When the gas-phase reaction MoOCl4 → MoOCl3 + Cl is calculated with optB88-vdW//PBE0-D3(BJ), the ΔH_298K of reaction is 242.8 kJ/mol.

We ran PW6B95-D3(BJ)//ωB97X-D3(BJ) on the gas-phase reaction between MoO2F2 and HCl yielding the addition product MoO(OH)ClF2 (remark: not checked against measurements) and found that its 298 K reaction enthalpy is -25.4 kJ/mol.

We ran rev-vdW-DF2//PBE0-D3(BJ) on the gas-phase reaction Sc(Me-amd)Cp2 → Sc(CH3)Cp2 + CH3NCNCH3 (Me-amd: N,N'-dimethylacetamidinate) (remark: not checked against measurements) and found that its ΔH_298K of reaction is 283.0 kJ/mol.

We ran PW6B95-D3(BJ)//ωB97X-D3(BJ) on the gas-phase protolysis Cu(acac)2 + N2H4 → Cu(NH2NH)(acac) + Hacac (Hacac: acetylacetone (enol), acac: acetylacetonate) (remark: the same calculation in ωB97M-V missed its lab check on transition metals' reaction enthalpies) and found that its 298 K reaction enthalpy is 71.3 kJ/mol.

We ran r2SCAN+rVV10//PBE0-D3(BJ) on the gas-phase reaction Al(CH3)2Cp → AlCp + C2H6 (remark: not checked against measurements) and found that its ΔH_298K of reaction is 67.6 kJ/mol.

We ran PBE0-D3(BJ)//ωB97X-D3(BJ) on the vapor-phase ligand metathesis of HfCl4 with Si2H6 giving HfHCl3 and SiH3SiH2Cl (remark: not checked against measurements) and found that its 298 K reaction enthalpy is 113.9 kJ/mol.

When SiH(CH3)3 + HCl → SiCl(CH3)3 + H2 (gas-phase protonolysis) is calculated with ωB97M-V//ωB97X-D3(BJ), the 298 K reaction enthalpy is -103.6 kJ/mol, the reaction Gibbs energy ΔrG at 100 °C and 1 bar is -94.3 kJ/mol, the reaction Gibbs energy ΔrG at 200 °C and 1 bar is -92.1 kJ/mol, the reaction Gibbs energy ΔrG at 300 °C and 1 bar is -90.2 kJ/mol and the reaction Gibbs energy ΔrG at 400 °C and 1 bar is -88.4 kJ/mol.

When the gas-phase reaction RuCp(dmpd) + NH3 → RuCp(NH2) + Hdmpd (dmpd: 2,4-dimethylpentadienyl) is calculated with CCSD(T)//PBE0-D3(BJ) (remark: not checked against measurements), the ΔH_298K for the reaction is 229.7 kJ/mol.

We ran RPBE//PBE0-D3(BJ) on the gas-phase reaction SiH(CH3)3 → Si(CH3)3 + H (remark: not checked against measurements) and found that its ΔH_298K of reaction is 360.3 kJ/mol.

When the gas-phase reaction Ta(OEt)5 + HF → TaF(OEt)4 + EtOH is calculated with ωB97M(2)//PBE0-D3(BJ) (remark: not checked against measurements), the ΔH_298K for the reaction is -39.3 kJ/mol.

When the oxidative addition W(CO)5(g) + H2O(g) → WH(OH)(CO)5(g) is calculated with PBE0-D3(BJ)//ωB97X-D3(BJ) (remark: the same calculation in ωB97M-V missed its lab check on transition metals' reaction enthalpies), the 298 K reaction enthalpy is -3.2 kJ/mol.

When the gas-phase reaction Co(acac)(cod) + H2 → CoH(cod) + Hacac (acac: acetylacetonato, cod: 1,5-cyclooctadiene) is calculated with PBE0-D3(BJ) (remark: not checked against measurements; a ground state's spin is unsure), the ΔH_298K for the reaction is 172.4 kJ/mol and the entropy of reaction at 298 K and 1 bar is 83 J/(mol K).

We ran CCSD(T)//PBE0-D3(BJ) on the gas-phase reaction InMe2(iBu) → InHMe2 + Me2C=CH2 (remark: not checked against measurements) and found that its ΔH_298K for the reaction is 87.6 kJ/mol.

We ran CCSD(T)//PBE0-D3(BJ) on the gas-phase reaction PCl3 + HF → PFCl2 + HCl and found that its ΔH_298K for the reaction is -31.8 kJ/mol.

We ran ωB97M-V//ωB97X-D3(BJ) on the gas-phase reaction H2O + Si(CH3)(OSiH3)3 → CH4 + Si(OH)(OSiH3)3 (second reactant: a molecular model of a methyl; surface modeled: a low-k organosilicate) (remark: not checked against measurements) and found that its 298 K reaction enthalpy is -104.8 kJ/mol, its reaction Gibbs energy ΔrG at 100 °C and 1 bar is -108.5 kJ/mol, its reaction Gibbs energy ΔrG at 200 °C and 1 bar is -108.8 kJ/mol, its reaction Gibbs energy ΔrG at 300 °C and 1 bar is -109.0 kJ/mol and its reaction Gibbs energy ΔrG at 400 °C and 1 bar is -109.0 kJ/mol.

We ran PBE0-D3(BJ) on the gas-phase reaction AlMe2(nPr) → AlHMe2 + propene (remark: not checked against measurements) and found that its ΔH_298K for the reaction is 122.1 kJ/mol and its entropy of reaction at 298 K and 1 bar is 156 J/(mol K).

When the gas-phase reaction Ru(CH2CHCH2)2(cod) → Ru(CH2CHCH2)2 + cod (cod: 1,5-cyclooctadiene) is calculated with CCSD(T)//PBE0-D3(BJ) (remark: not checked against measurements; a ground state's spin is unsure), the ΔH_298K of reaction is 259.2 kJ/mol.

When the gas-phase reaction Al(CH3CH(CH2)CH3)2Cp → AlH(CH3CH(CH2)CH3)Cp + CH3C(CH2)CH3 is calculated with rev-vdW-DF2//PBE0-D3(BJ) (remark: the same calculation in ωB97M-V missed its lab check), the ΔH_298K of reaction is 91.9 kJ/mol.

We ran r2SCAN-D4//PBE0-D3(BJ) on the gas-phase reaction Si(NEtMe)4 → Si(NHMe)(NEtMe)3 + C2H4 (remark: not checked against measurements) and found that its ΔH_298K for the reaction is 85.1 kJ/mol.

When the gas-phase reaction CH3Cl → CH3 + Cl is calculated with optB88-vdW//PBE0-D3(BJ), the ΔH_298K of reaction is 346.6 kJ/mol.

When ZrCl4 + SiH4 → Zr(SiH3)Cl3 + HCl (silylation, gas phase) is calculated with r2SCAN-D4//ωB97X-D3(BJ) (remark: not checked against measurements), the 298 K reaction enthalpy is 202.6 kJ/mol.

We ran r2SCAN-D4//ωB97X-D3(BJ) on the gas-phase oxidative addition RhCp + SiH2Cl2 → Rh(SiH2Cl)CpCl (remark: the same calculation in ωB97M-V missed its lab check on transition metals' reaction enthalpies) and found that its 298 K reaction enthalpy is -201.6 kJ/mol.

When the gas-phase oxidative addition RhCp + SiH2Cl2 → RhH(SiHCl2)Cp is calculated with ωB97M-V//ωB97X-D3(BJ) (remark: this method missed its lab check on transition metals' reaction enthalpies), the 298 K reaction enthalpy is -203.0 kJ/mol, the reaction Gibbs energy ΔrG at 100 °C and 1 bar is -138.5 kJ/mol, the reaction Gibbs energy ΔrG at 200 °C and 1 bar is -120.6 kJ/mol, the reaction Gibbs energy ΔrG at 300 °C and 1 bar is -102.7 kJ/mol and the reaction Gibbs energy ΔrG at 400 °C and 1 bar is -84.9 kJ/mol.

When the gas-phase reaction CH3C(CH2)NCCH2 → CH2CCH2 + CH2CNH is calculated with CCSD(T)//PBE0-D3(BJ) (remark: not checked against measurements), the ΔH_298K of reaction is 136.9 kJ/mol.

We ran optB88-vdW//PBE0-D3(BJ) on the gas-phase reaction Al(iPr-amd)Cl2 → Al(CH3)Cl2 + CH3CH(CH3)NCNCH(CH3)CH3 (iPr-amd: N,N'-diisopropylacetamidinate) (remark: not checked against measurements) and found that its ΔH_298K of reaction is 263.1 kJ/mol.

We ran r2SCAN-D4//ωB97X-D3(BJ) on the gas-phase reaction between MoO2F2 and BCl3 yielding the addition product MoO(BCl2O)ClF2 (remark: not checked against measurements) and found that its 298 K reaction enthalpy is -90.0 kJ/mol.

When the gas-phase reaction Ti(N(CH3)2)2Cl2 → Ti(N(CH3)2)Cl2 + N(CH3)2 is calculated with rev-vdW-DF2//PBE0-D3(BJ) (remark: not checked against measurements), the ΔH_298K of reaction is 331.6 kJ/mol.

When the oxidative addition RhCl(PF3)(g) + CH4(g) → RhH(CH3)Cl(PF3)(g) is calculated with r2SCAN-D4//ωB97X-D3(BJ) (remark: the same calculation in ωB97M-V missed its lab check on transition metals' reaction enthalpies), the 298 K reaction enthalpy is -91.3 kJ/mol.

We ran PBE0-D3(BJ) on the gas-phase reaction Al(Me-amd)(CH3)2 → Al(CH3NC(CH2)NCH3)(CH3) + CH4 (Me-amd: N,N'-dimethylacetamidinate) (remark: not checked against measurements) and found that its ΔH_298K of reaction is 139.2 kJ/mol and its entropy of reaction at 298 K and 1 bar is 119 J/(mol K).

When the gas-phase reaction Pt(acac)2 → Pt(acac)(CH3) + CH3C(O)CHCO (acac: acetylacetonate) is calculated with rev-vdW-DF2//PBE0-D3(BJ) (remark: not checked against measurements), the ΔH_298K of reaction is 294.9 kJ/mol.

We ran PW6B95-D3(BJ)//ωB97X-D3(BJ) on the vapor-phase conversion of NbBr5 and SiCl3 into NbBr4 and SiBrCl3 by an abstraction mechanism (remark: the same calculation in ωB97M-V missed its lab check on transition metals' reaction enthalpies) and found that its 298 K reaction enthalpy is -166.1 kJ/mol.

When the gas-phase reaction Sc(Me-amd)3 → Sc(CH3NC(CH2)NCH3)(Me-amd) + HMe-amd (HMe-amd: N,N'-dimethylacetamidine, Me-amd: N,N'-dimethylacetamidinate) is calculated with rev-vdW-DF2//PBE0-D3(BJ) (remark: not checked against measurements), the ΔH_298K of reaction is 248.5 kJ/mol.